zinc-blende Ge0.5Si0.5 (space group F-43m), point defect Bi_Ge, ordered model, q = +1 by r²SCAN → Bi displacement from the ideal lattice site 0.01 angstrom